Computed values

formula	symmetry	system	theory	remark	valence band maximum below the vacuum level [eV]
Sr2TeBr2	P-3m1	(11-20) surface, 4.7 Å film	GGA-PBEsol	-	4.72
orthorhombic Rb$_2$LiAs(010) slab	No. 63	t$_{film}$ = 20.5 Å	HSE	doubtful: the run may have ended in a false, metastable or unconverged electronic or spin state	2.59
orthorhombic Cs$_2$CaClI$_3$(100) slab	No. 71	t$_{film}$ = 10.7 Å	r²SCAN	-	5.61
orthorhombic CdHg$_2$STe$_2$(100) slab	No. 36	t$_{film}$ = 13.3 Å	r²SCAN	-	5.54
CsKC2	Pnma	(010) surface, 5.9 Å film	HISS	-	4.09
V2Cr2GaSe8	Imm2	(110) surface, 10.1 Å film	r2SCAN+rVV10	-	5.37
tetragonal MnSn$_4$Te$_5$(110) slab	No. 79	t$_{film}$ = 6.9 Å	HSE	not the ground state	4.60
rhombohedral InCrO$_3$(10$\bar{1}$1) slab	No. 148	t$_{film}$ = 8.6 Å	r²SCAN	-	5.16
cubic LaCrF$_6$(001) slab	No. 225	t$_{film}$ = 12.6 Å	HSE	-	8.15
monoclinic CaBiO$_2$Cl(010) slab	No. 11	t$_{film}$ = 10.2 Å	DFT-LDA	-	5.86
trigonal SrMn$_2$F$_6$(10$\bar{1}$1) slab	No. 162	t$_{film}$ = 14.0 Å	optB88-vdW	-	4.56
Mg2ZnN2	C2/m	(100) surface, 9.3 Å film	GGA-PBEsol	-	4.70